DFT results

(110) InSe4Sn2 surface (I-42d), 7.0 Å thick layer by DFT-PBEsol → surface energy 0.33 J/m^2
(110) ScW surface (P4/nmm), 9.1 Å thick layer by DFT-HSE06 → calculated energy gap 0.00 eV
BaCuSn3 (I4mm), (100) surface, 9.8 Å film by vdW-DF2 (remark: doubtful: it includes the strain energy of another functional's geometry) → surface energy 0.27 J/m^2
Co2FeGa (Fm-3m), iron-site antimony, substituted fraction x = 1/8 by DFT-PBEsol → substitutional energy 1.19 eV
TiTa2Mo (Immm), (010) surface, 4.6 Å film by MS-B86bl → DOS within ~0.2 eV of EF 1.511 states/eV per atom
CdI2-type silicon disulfide, free-standing 2D crystal, 2L by r2SCAN+rVV10 → E_vac − E_CBM 5.02 eV
AgCu5 (Cmmm) by DFT-PBEsol → mean atomic volume 12.2 Å3/atom
Ga4TbTi2 (I4/mmm) by DFT-PBEsol → DOS within ~0.2 eV of EF 1.710 states/eV per atom, spin polarization ratio near the Fermi energy -53.42 %, highest spin moment of any atom 5.939 μB